Simulation summary

## Ag2Li2TiS4 (I-42m), +1% uniaxial strain along [001]
PET-OMat-S (machine-learned potential) results
total energy per atom referenced to zero strain: 0.200 meV atom⁻¹
uniaxial normal stress (compression negative): 0.309 GPa

## zinc orthosilicate-II, -1% strain applied along the [001] axis
PET-MAD-S 1.6 (machine-learned potential) results
total energy per atom referenced to zero strain: 0.302 meV atom⁻¹
uniaxial normal stress (compression negative): -0.842 GPa

## γ′-TaCo3, sheared by +0.75% between the [001] and [110] axes
PET-OMat-S (machine-learned potential) results
total energy per atom referenced to zero strain: 0.356 meV atom⁻¹
shear stress τ: 1.253 GPa

## SrLaAgSe3 (C2/m, No. 12), (010) plane strained biaxially by +1.5%, remaining dimensions unchanged
DFT-r2SCAN results
total energy per atom referenced to zero strain: 3.883 meV atom⁻¹
average in-plane stress (σ_xx + σ_yy)/2 (tensile > 0): 1.502 GPa